Simulation summary

Crystal & Space group & System & Theory & Result \\
\hline
TaCoTe5 & Cmcm & - & r2SCAN & DOS near E$_{F}$ (about ±0.4 eV) 0.479 states/eV per atom \\
Fe$_{3}$Ir$_{8}$ & - & thin (100)-oriented layer, parent-cubic {510} orientation, thickness of about 8 Å, with replacement of the outermost iridium by platinum & HSEsol & DOS near E$_{F}$ (about ±0.2 eV) 0.552 states/eV per atom; spin polarization around the Fermi energy -4.48 %; maximum atom-resolved spin moment 3.634 μB \\
PtCu4Ga & P-3m1 & (10-10) surface, 7.2 Å film & PBEsol & surface energy σ 1.24 J/m^2 \\
Tl$_{3}$AgH$_{4}$ & Imm2 & - & EV93 & calculated VBM–CBM gap 0.62 eV \\